Simulation summary

DFT (PBE) predicts that In (111) (Im3̄m, no. 229) (film thickness 6.6 Å) has a calculated electronic band gap of 0.00 eV. Measurements on bulk In (phase not stated) find a band gap of 0 eV (a metal, no gap). PBE0@PBE gives the (100) surface of BAl2P2As (Imm2) (5.5 Å film) an ionization energy of 6.16 eV. DFT (PBEsol) gives purple plague (Al₂Au) (Fm3̄m, no. 225) a ΔH_f of -0.46 eV per atom. As measured, Al2Au (Fm-3m) has a formation enthalpy of -30.2 kcal/mol, or -0.437 eV/atom (298 K). PET-OMat-S (machine-learned potential) gives Co substituting for Ni in NiIn2 (I4/mcm) (1 in 8) a substitution energy of 0.39 eV. DFT (PBE) predicts that Mn₃Sn (0001) (P6₃/mmc, no. 194) (film thickness 8.6 Å) has a magnetic moment per atom of 1.76 μB/atom. HSE06@PBE gives ordered In₀.₅Al₀.₅N (010) (Pmc2₁, no. 26) (film thickness 11.5 Å) a calculated electronic band gap of 2.13 eV. In the lab, In0.5Al0.5N (alloy, wurtzite, P63mc) shows an optical gap of 2.56 eV (film, sputtered on sapphire, degenerate n-type 10^20-10^21 cm-3, Burstein-Moss shifted). r2SCAN meta-GGA gives ordered In₀.₄Al₀.₆P₀.₈As₀.₂ (112̄0) (R3m, no. 160) (film thickness 6.0 Å) an electron affinity (EA) of 4.87 eV. DFT-LDA predicts that the (010) surface of Na2S (Pnma) (4.3 Å film) has an electron affinity (EA) of 1.85 eV. SevenNet-l3i5 (machine-learned potential) gives ordered Mg₀.₂Zn₀.₈O (R3m, no. 160) a modulus of rigidity (Hill average) of 40.63 GPa, a polycrystalline Young's modulus (Hill) of 110.4 GPa, a C11 of 203.0 GPa, a C12 of 101.7 GPa, a C13 of 85.53 GPa and a C33 of 217.6 GPa. MACE-MPA-0 (machine-learned potential) gives SrAuSi₃ (100) (I4mm, no. 107) (film thickness 8.8 Å) a specific surface energy of 0.68 J/m2. r2SCAN meta-GGA gives an ultrathin sheet of ordered W₀.₅Mo₀.₅O₃ (Pm, no. 6) (2 ML) (remark: doubtful) an electron affinity (EA) of 8.11 eV. SCAN gives the (010) surface of Ge4Si3C (Cm) (3.8 Å film) an electron affinity (EA) of 4.54 eV. SevenNet-l3i5+D3(BJ) (machine-learned potential) gives Hf₂ZrS₆ (C2/m, no. 12) a bulk modulus B_0 of 45 GPa. r2SCAN+SOC predicts that the point defect Hᵢ⁰ in TaNbCN (Pmm2, no. 25) (32-atom simulation cell, with respect to the elemental phases) (remark: doubtful: it includes the strain energy of another functional's geometry) has a ΔE_f of -0.15 eV. DFT-LDA gives cubic Rb₂SnBr₆ (111) (film thickness 12.7 Å) a specific surface energy of 0.16 J/m2. WC gives the (100) surface of MgZn (Pmmn) (9.3 Å film) (remark: doubtful: it includes the strain energy of another functional's geometry) a specific surface energy of 0.71 J/m2.